First-principles data

amorphous In-Zn-O with In:Zn = 1:5, In atom (bonded to 5 O; 3.56 Å from the defect) at interstitial H (charge -1; as H on metal; nearest metals Zn at 1.6 Å, Zn at 1.7 Å, Zn at 2.7 Å, Zn at 2.7 Å and Zn at 2.8 Å) / DFT (r2SCAN) (remark: such values missed their lab check, which had only other elements; a learned potential made the glass; usually not the lowest form at this charge) / ¹¹⁵In quadrupolar coupling constant C_Q: 127 MHz / η (EFG): 0.61